- Ni3Ge0.25Ga0.75 in Pm-3m, random alloy: DFT (r2SCAN) average nearest-neighbor distance d(Ni–Ge) 2.50 angstrom, average nearest-neighbor distance d(Ni–Ga) 2.50 angstrom
- In$_6$W$_{0.25}$Te$_{0.75}$O$_{12}$ in R$\bar{3}$, #148, substitutionally disordered alloy: DFT (r2SCAN) average nearest-neighbor distance d(W–O) 1.93 angstrom, average nearest-neighbor distance d(Te–O) 1.94 angstrom